Simulation summary

1. La₂RhSn₄ (Amm2), (010) slab, 9.2 Å film: PET-MAD-S 1.6 (machine-learned potential) surface energy 1.04 J/m²
2. Ga2AlB2P5 (Cm): HSE06 volume 16.5 Å³ per atom